Relaxed structures from a DFT study of interstitial H in amorphous In-Sb oxide (In:Sb = 5:1)

They can include metastable forms and reference structures, such as a clean host or a free molecule. Learned potentials proposed many of the starting structures, and made any amorphous part.

A periodic cell (HIn50O100Sb10, charge -1), relaxed in r2SCAN:
161
Lattice="12.8033 0 0 0 12.8033 0 0 0 12.8033" pbc="T T T"
O 10.299 0.168 0.075
In 0.178 3.123 0.351
O 9.049 9.722 0.35
O 4.257 4.598 0.625
O 4.177 7.233 0.844
O 12.022 10.94 0.752
Sb 1.227 11.097 0.833
In 3.799 2.568 1.027
O 3.256 11.566 1.034
O 7.66 12.408 1.008
O 1.819 2.231 1.224
O 5.771 2.114 1.344
In 11.697 5.983 1.311
In 2.093 7.916 1.326
O 8.361 2.457 1.38
O 12.744 7.784 1.373
O 7.838 7.525 1.467
O 5.711 10.276 1.46
O 6.962 4.858 1.621
In 5.84 8.2 1.673
O 11.866 2.027 1.76
O 0.598 4.819 1.783
O 10.126 4.784 1.789
In 11.442 12.725 1.875
O 0.763 12.479 2.144
In 9.117 9.05 2.293
O 1.427 9.852 2.322
In 10.086 2.818 2.524
In 4.45 5.53 2.524
Sb 6.962 3.09 2.617
Sb 4.252 10.906 2.567
In 8.615 5.979 2.703
O 10.361 7.508 2.652
O 2.506 6.713 3.036
O 4.051 9.042 2.981
In 7.637 12.516 3.049
O 9.835 0.373 3.076
In 1.283 1.639 3.151
O 2.963 4.176 3.289
O 7.991 10.322 3.345
O 5.694 6.909 3.424
In 12.18 8.344 3.397
O 5.448 3.886 3.495
O 5.473 12.103 3.458
Sb 1.294 5.142 3.579
O 8.276 4.147 3.744
O 3.343 1.505 3.777
O 7.238 1.636 3.844
O 12.485 6.215 3.924
O 11.675 10.351 3.949
O 2.981 11.437 3.957
O 0.536 3.404 4.132
In 0.903 11.105 4.065
O 0.303 0.418 4.497
O 10.383 2.727 4.617
O 8.274 7.201 4.588
In 3.177 8.079 4.672
O 1.097 8.593 4.702
In 4.081 3.13 4.811
In 4.162 0.002 5.043
In 9.838 0.72 5.138
O 8.084 12.228 5.225
In 7.555 10.253 5.352
O 1.743 5.562 5.488
In 6.276 6.715 5.507
O 11.081 8.079 5.509
In 11.944 3.525 5.649
In 8.319 3.635 5.792
O 4.252 6.821 5.967
In 0.253 7.054 5.972
O 6.107 9 6.026
O 6.405 4.53 6.057
In 11.353 10.285 6.068
O 9.703 5.309 6.215
Sb 9.354 7.355 6.223
O 3.412 9.571 6.17
O 0.624 11.092 6.216
O 5.38 1.926 6.279
O 5.576 11.656 6.277
O 11.043 12.431 6.36
In 0.716 0.443 6.505
O 8.653 1.762 6.533
O 2.822 0.495 6.566
O 3.721 4.048 6.645
O 8.977 9.29 6.632
In 7.065 0.47 6.802
O 0.586 2.565 6.876
O 12.368 5.278 6.896
O 7.705 6.878 7.201
In 1.721 4.294 7.345
Sb 4.99 10.023 7.309
O 0.609 8.368 7.527
In 1.863 10.073 7.499
O 10.875 3.3 7.551
Sb 5.431 3.565 7.565
O 10.479 7.127 7.904
Sb 10.702 5.17 7.998
In 3.847 6.614 8.022
O 11.046 10.264 8.148
O 7.203 3.256 8.244
O 3.648 11.11 8.247
O 8.557 11.847 8.213
In 4.01 0.446 8.256
In 10.581 12.366 8.419
O 12.731 0.381 8.474
O 4.514 8.5 8.466
O 6.059 0.504 8.621
O 5.436 5.325 8.551
O 2.007 5.951 8.558
O 4.271 2.577 8.805
In 8.515 9.629 8.823
O 6.371 10.286 8.774
In 12.319 2.444 8.913
In 11.991 8.605 9.005
O 9.143 4.838 9.169
In 7.356 6.043 9.177
O 10.353 1.59 9.337
O 1.233 3.446 9.422
O 1.038 10.288 9.488
O 11.732 5.186 9.642
O 2.651 0.464 9.887
In 8.343 2.772 9.866
O 7.402 7.987 9.883
In 7.202 12.167 9.863
O 10.015 8.495 10.009
In 0.715 12.284 10.172
In 2.959 2.599 10.414
In 5.441 8.825 10.409
In 0.961 5.559 10.515
O 0.357 7.708 10.542
O 11.265 12.205 10.532
O 3.672 7.47 10.636
In 2.249 9.023 10.702
H 10.262 9.128 10.706
O 8.42 10.713 10.835
O 8.511 0.83 10.933
O 2.864 4.597 11.059
O 3.944 10.251 11.059
Sb 10.527 1.227 11.281
O 12.396 1.849 11.328
In 10.357 5.13 11.32
O 6.839 2.905 11.374
O 8.286 5.745 11.432
O 5.588 5.951 11.408
O 9.824 3.07 11.499
In 3.779 12.282 11.642
O 5.97 12.334 11.632
O 3.842 1.586 12.008
Sb 3.775 6.027 12.045
In 8.403 7.794 12.017
In 10.373 10.951 12.032
O 1.535 12.142 12.049
O 12.332 4.832 12.171
In 12.078 8.545 12.275
O 6.49 8.773 12.27
In 6.775 4.634 12.418
O 10.52 6.99 12.427
O 1.948 6.548 12.474
O 1.459 9.405 12.6
In 7.141 1.256 12.663
In 7.085 10.77 12.694

A periodic cell (HIn50O100Sb10, charge -1), relaxed in HSE06:
161
Lattice="12.8033 0 0 0 12.8033 0 0 0 12.8033" pbc="T T T"
O 10.283 0.156 0.038
In 0.171 3.127 0.364
O 9.022 9.712 0.363
O 4.188 4.624 0.672
O 4.131 7.245 0.846
O 12.027 11.002 0.772
Sb 1.216 11.106 0.835
In 3.797 2.587 0.965
O 3.258 11.541 1.033
O 7.625 12.398 1.02
O 5.761 2.137 1.315
O 1.825 2.273 1.255
In 11.688 5.98 1.286
In 2.041 7.907 1.316
O 8.362 2.439 1.407
O 12.7 7.79 1.354
O 7.81 7.513 1.481
O 5.724 10.248 1.472
O 6.978 4.828 1.609
O 11.82 2.05 1.732
In 5.807 8.177 1.66
O 0.584 4.833 1.797
O 10.127 4.808 1.832
In 11.43 12.767 1.844
O 0.77 12.505 2.136
In 9.075 9.048 2.292
O 1.419 9.86 2.31
In 10.075 2.844 2.54
Sb 6.946 3.079 2.607
In 4.411 5.528 2.561
Sb 4.257 10.888 2.553
In 8.601 5.974 2.711
O 10.334 7.534 2.654
O 2.479 6.716 3.03
O 4.061 9.045 2.999
O 9.842 0.346 3.097
In 7.636 12.504 3.055
In 1.324 1.656 3.173
O 2.951 4.194 3.357
O 5.696 6.888 3.407
In 12.16 8.335 3.393
O 8.04 10.337 3.402
O 5.442 3.878 3.488
O 5.458 12.078 3.452
Sb 1.278 5.148 3.589
O 8.26 4.129 3.738
O 3.348 1.509 3.842
O 7.193 1.614 3.815
O 12.484 6.225 3.927
O 2.976 11.418 3.927
O 11.71 10.34 3.955
In 0.901 11.136 4.032
O 0.514 3.413 4.12
O 0.363 0.433 4.512
O 10.394 2.719 4.618
O 8.281 7.172 4.611
In 3.149 8.1 4.663
O 1.082 8.575 4.697
In 4.107 3.132 4.835
In 4.127 12.756 5.031
In 9.818 0.731 5.149
O 8.056 12.248 5.254
In 7.606 10.265 5.4
O 1.724 5.566 5.492
In 6.28 6.741 5.499
O 11.072 8.077 5.505
In 11.951 3.5 5.657
In 8.305 3.68 5.787
O 4.259 6.854 5.94
In 0.237 7.051 5.962
In 11.415 10.311 6.04
O 6.41 4.57 6.082
O 6.131 9.042 6.051
O 9.698 5.304 6.239
Sb 9.368 7.351 6.234
O 3.42 9.568 6.174
O 0.681 11.11 6.189
O 5.414 2.003 6.303
O 5.534 11.687 6.297
O 11.022 12.433 6.349
In 0.782 0.448 6.511
O 8.61 1.804 6.505
O 2.873 0.518 6.587
In 7.005 0.537 6.74
O 3.727 4.058 6.664
O 8.987 9.266 6.667
O 0.604 2.564 6.867
O 12.366 5.265 6.88
O 7.718 6.889 7.2
In 1.717 4.301 7.336
Sb 4.983 10.029 7.314
O 0.659 8.328 7.526
In 1.864 10.058 7.491
O 10.905 3.3 7.573
Sb 5.435 3.602 7.586
O 10.516 7.107 7.879
Sb 10.724 5.164 7.998
In 3.844 6.627 7.978
O 11.226 10.283 8.085
O 3.644 11.106 8.236
In 4.048 0.43 8.272
O 7.195 3.336 8.305
O 8.621 11.74 8.271
In 10.623 12.311 8.418
O 12.778 0.364 8.465
O 5.43 5.362 8.548
O 4.509 8.497 8.463
O 6.104 0.494 8.599
O 2.047 5.919 8.573
O 4.31 2.576 8.817
In 8.447 9.6 8.838
O 6.344 10.284 8.78
In 12.336 2.409 8.904
In 12.018 8.591 8.975
In 7.376 6.037 9.145
O 9.175 4.862 9.173
O 10.387 1.54 9.318
O 1.231 3.43 9.408
O 1.089 10.273 9.486
O 11.749 5.207 9.639
O 2.675 0.454 9.878
In 8.334 2.768 9.886
O 7.38 7.964 9.893
O 10.025 8.544 9.9
In 7.235 12.166 9.856
In 0.743 12.252 10.159
In 2.958 2.606 10.381
In 5.421 8.814 10.414
In 0.959 5.563 10.514
O 0.348 7.707 10.534
O 11.295 12.19 10.533
H 10.22 9.137 10.635
O 3.665 7.483 10.682
In 2.25 9.027 10.734
O 8.518 0.837 10.91
O 8.392 10.703 10.872
O 2.829 4.582 11.101
O 3.947 10.255 11.058
Sb 10.54 1.204 11.252
O 12.383 1.851 11.344
In 10.351 5.123 11.289
O 6.861 2.892 11.409
O 9.838 3.057 11.443
O 8.269 5.739 11.425
O 5.54 5.908 11.451
In 3.785 12.278 11.635
O 5.976 12.338 11.617
O 3.802 1.586 11.984
In 10.394 10.915 12.035
O 1.547 12.125 12.043
Sb 3.742 6.026 12.07
In 8.37 7.772 12.051
O 12.307 4.821 12.182
In 12.035 8.54 12.237
O 6.476 8.76 12.267
In 6.779 4.631 12.415
O 10.488 6.97 12.394
O 1.919 6.548 12.469
O 1.436 9.414 12.607
In 7.159 1.241 12.672
In 7.078 10.762 12.686

A periodic cell (HIn50O100Sb10, charge -1), relaxed in r2SCAN:
161
Lattice="12.8033 0 0 0 12.8033 0 0 0 12.8033" pbc="T T T"
O 12.312 10.269 0.192
O 9.122 9.778 0.315
O 4.162 4.476 0.461
O 11.031 12.594 0.476
In 0.404 3.366 0.697
O 4.3 7.023 0.754
Sb 1.292 10.905 0.799
O 5.993 1.956 0.997
In 3.982 2.445 1.017
O 7.843 12.331 0.976
O 3.315 11.605 1.125
In 2.207 7.644 1.16
O 1.989 2.325 1.435
O 8.556 2.443 1.365
O 6.951 4.699 1.357
O 7.946 7.578 1.43
O 0.15 7.682 1.372
O 5.788 10.227 1.392
In 5.906 8.132 1.467
In 11.566 6.151 1.875
O 0.574 4.987 1.979
O 12.105 2.114 2.124
O 0.779 12.3 2.07
O 10.049 4.846 2.217
In 9.097 9.13 2.295
Sb 6.963 2.989 2.406
In 4.359 5.441 2.37
O 1.413 9.8 2.433
In 11.582 12.629 2.502
In 8.242 5.921 2.645
Sb 4.352 10.857 2.554
In 10.177 2.798 2.667
O 10.608 7.921 2.668
O 5.131 3.484 2.895
O 2.512 6.783 3.047
O 4.218 8.975 2.95
In 7.656 12.538 3.001
O 5.899 6.628 3.137
O 9.812 0.546 3.241
In 12.441 8.69 3.204
In 1.259 1.91 3.349
O 8.011 10.416 3.361
O 2.908 4.323 3.531
O 5.501 12.095 3.459
O 7.126 1.621 3.728
O 7.868 4.179 3.755
Sb 1.271 5.318 3.807
O 11.709 10.668 3.828
O 3.259 1.536 3.952
O 12.473 6.445 3.974
In 1.037 11.224 4.109
O 3.118 11.245 4.074
O 0.24 0.466 4.435
O 0.411 3.639 4.362
O 8.245 7.256 4.413
In 3.043 8.254 4.55
O 10.157 2.838 4.782
In 4.231 3.196 4.772
O 0.997 8.776 4.818
In 4.112 0.017 5.092
In 6.144 6.827 5.243
O 7.943 12.324 5.229
In 9.643 0.812 5.316
In 7.325 10.36 5.297
O 10.92 8.206 5.507
O 4.132 6.767 5.588
O 1.606 5.838 5.693
In 8.059 3.749 5.798
In 11.658 3.711 5.815
O 5.945 4.312 5.794
O 5.871 8.991 5.79
In 11.323 10.278 6.019
In 0.037 7.262 6.08
Sb 9.189 7.385 6.118
O 9.609 5.33 6.217
O 0.497 11.19 6.222
O 5.2 1.774 6.314
O 3.221 9.327 6.338
O 5.496 11.552 6.275
O 10.913 12.398 6.358
O 8.62 9.238 6.508
O 2.606 0.307 6.584
In 0.48 0.541 6.554
O 8.418 1.897 6.642
O 3.435 3.928 6.637
In 6.943 0.432 6.867
O 0.276 2.626 6.895
O 7.446 6.714 6.897
O 12.151 5.441 6.987
Sb 4.884 9.887 7.277
In 1.479 4.272 7.416
Sb 5.168 3.546 7.547
In 1.734 10.183 7.516
In 3.593 6.616 7.584
O 0.222 8.676 7.582
O 10.647 3.482 7.932
O 10.047 7.315 7.918
O 7.021 3.584 8.145
O 10.61 10.086 8.061
O 8.356 11.813 8.092
In 3.839 0.397 8.239
Sb 10.537 5.437 8.156
O 3.613 11.02 8.235
O 5.12 5.372 8.328
O 4.629 8.259 8.359
In 10.48 12.197 8.444
O 12.487 0.462 8.51
O 1.847 6.05 8.475
O 5.887 0.464 8.653
In 8.544 9.582 8.668
O 6.311 10.132 8.682
O 4.157 2.509 8.825
In 7.035 6.064 8.893
O 8.889 5.091 9.15
O 9.748 1.2 9.194
In 11.959 2.426 9.3
In 8.633 2.964 9.373
O 1.007 3.467 9.438
In 12.016 9.171 9.381
O 1.123 10.376 9.538
O 11.622 5.736 9.727
O 7.596 7.921 9.737
In 6.963 11.934 9.719
O 2.514 0.466 9.865
H 9.556 0.874 10.156
O 11.445 11.417 10.238
In 5.565 8.736 10.328
In 0.55 12.376 10.291
In 2.768 2.562 10.393
In 1.006 5.611 10.463
O 0.551 7.896 10.636
O 10.352 3.166 10.75
O 3.027 4.611 10.672
O 3.833 7.529 10.75
In 2.408 9.129 10.732
O 8.334 10.663 10.689
O 10.547 8.851 10.943
O 4.169 10.322 10.924
O 7.417 2.753 11.138
O 12.36 1.332 11.161
O 5.744 5.725 11.151
O 9.312 0.521 11.515
In 10.583 5.115 11.487
In 3.792 12.273 11.64
O 6.087 12.368 11.608
O 8.601 5.815 11.708
Sb 3.913 5.871 11.848
In 8.7 7.906 11.884
In 10.326 11.056 11.934
O 3.732 1.553 11.97
O 12.607 4.512 11.96
O 1.66 11.929 12.014
In 7.081 4.514 12.135
O 6.632 8.697 12.17
Sb 10.785 1.577 12.35
In 12.133 8.273 12.326
O 2.061 6.285 12.353
In 7.437 1.125 12.497
In 7.15 10.732 12.639
O 10.782 6.759 12.77
O 2.141 9.328 12.774

A periodic cell (HIn50O100Sb10, charge -1), relaxed in HSE06:
161
Lattice="12.8033 0 0 0 12.8033 0 0 0 12.8033" pbc="T T T"
O 12.309 10.249 0.177
O 9.085 9.772 0.29
O 10.987 12.568 0.446
O 4.107 4.508 0.504
In 0.411 3.378 0.722
O 4.282 7.039 0.771
Sb 1.272 10.894 0.797
O 5.973 1.991 0.996
In 3.971 2.476 0.988
O 7.779 12.343 0.979
O 3.288 11.584 1.119
In 2.194 7.631 1.167
O 8.547 2.452 1.39
O 6.965 4.701 1.37
O 0.158 7.705 1.399
O 5.743 10.213 1.382
O 1.996 2.346 1.47
O 7.901 7.572 1.463
In 5.886 8.136 1.479
In 11.569 6.169 1.917
O 0.585 5.011 1.972
O 0.737 12.297 2.037
O 12.085 2.123 2.104
O 10.048 4.873 2.267
In 9.075 9.116 2.258
Sb 6.952 2.989 2.411
In 4.348 5.447 2.396
O 1.397 9.831 2.44
In 11.57 12.663 2.452
O 10.619 7.967 2.648
Sb 4.32 10.859 2.554
In 10.171 2.821 2.669
In 8.231 5.913 2.668
O 5.142 3.507 2.918
O 4.202 9.001 2.997
In 7.632 12.524 3.001
O 2.51 6.786 3.056
O 9.811 0.521 3.228
O 5.867 6.639 3.164
In 12.448 8.712 3.214
O 8.012 10.402 3.345
In 1.277 1.929 3.376
O 5.479 12.076 3.447
O 2.916 4.348 3.57
O 7.098 1.601 3.697
O 7.872 4.152 3.758
Sb 1.271 5.326 3.803
O 11.73 10.666 3.863
O 3.257 1.572 4.016
O 12.483 6.451 3.967
O 3.084 11.315 4.033
In 1.018 11.256 4.102
O 0.395 3.655 4.312
O 0.274 0.483 4.447
O 8.255 7.23 4.429
In 3.034 8.237 4.576
O 10.206 2.804 4.771
In 4.251 3.219 4.795
O 0.998 8.749 4.826
In 4.105 0.02 5.092
In 6.139 6.86 5.249
O 7.935 12.3 5.22
In 9.658 0.777 5.287
In 7.349 10.343 5.281
O 10.917 8.191 5.529
O 1.592 5.821 5.684
O 4.141 6.798 5.651
In 8.062 3.724 5.794
In 11.693 3.675 5.811
O 5.972 4.309 5.826
O 5.893 9.011 5.811
In 11.353 10.268 6.033
In 0.036 7.252 6.077
Sb 9.198 7.368 6.122
O 9.582 5.311 6.232
O 0.514 11.198 6.232
O 5.216 1.793 6.321
O 3.238 9.405 6.29
O 5.48 11.565 6.274
O 10.894 12.367 6.359
O 8.625 9.217 6.499
O 2.635 0.307 6.608
In 0.529 0.544 6.567
O 8.424 1.86 6.562
O 3.487 3.961 6.676
In 6.945 0.433 6.849
O 0.359 2.631 6.827
O 7.446 6.737 6.883
O 12.136 5.434 6.952
Sb 4.878 9.907 7.266
In 1.511 4.266 7.402
In 1.741 10.166 7.51
Sb 5.211 3.516 7.557
In 3.658 6.566 7.646
O 0.224 8.672 7.577
O 10.711 3.462 7.919
O 10.039 7.268 7.913
O 7.048 3.468 8.129
Sb 10.546 5.4 8.131
O 10.613 10.08 8.065
O 8.36 11.799 8.099
O 3.61 11.009 8.24
In 3.853 0.375 8.257
O 4.604 8.282 8.348
O 5.206 5.341 8.367
In 10.48 12.208 8.435
O 12.48 0.49 8.501
O 1.888 6.016 8.483
O 5.899 0.436 8.632
In 8.528 9.62 8.627
O 6.292 10.138 8.678
O 4.188 2.493 8.829
In 7.098 6.1 8.854
O 8.888 5.057 9.11
O 9.698 1.195 9.188
In 11.97 2.441 9.337
In 8.609 2.96 9.44
O 1.037 3.439 9.412
In 12.021 9.174 9.379
O 1.118 10.37 9.529
O 11.635 5.695 9.695
O 7.591 7.949 9.707
In 6.968 11.929 9.718
O 2.515 0.462 9.869
H 9.521 0.873 10.141
O 11.433 11.418 10.223
In 5.525 8.763 10.317
In 0.539 12.372 10.278
In 2.793 2.564 10.373
In 1.031 5.579 10.458
O 0.54 7.898 10.631
O 10.347 3.179 10.742
O 3.043 4.605 10.708
O 8.33 10.647 10.679
O 3.824 7.532 10.754
In 2.386 9.125 10.751
O 4.131 10.329 10.93
O 10.562 8.834 10.966
O 12.309 1.297 11.145
O 7.415 2.813 11.195
O 5.733 5.749 11.232
O 9.26 0.556 11.518
In 10.629 5.112 11.469
In 3.755 12.271 11.642
O 6.08 12.373 11.589
O 8.65 5.889 11.674
In 8.646 7.98 11.768
O 12.658 4.415 11.904
Sb 3.908 5.885 11.873
In 10.332 11.015 11.918
O 3.696 1.547 11.975
O 1.635 11.907 12.007
O 6.61 8.726 12.14
In 7.139 4.596 12.156
Sb 10.754 1.556 12.344
O 2.058 6.304 12.34
In 12.15 8.246 12.336
In 7.406 1.145 12.507
In 7.117 10.748 12.643
O 10.911 6.664 12.779
O 2.118 9.317 12.788
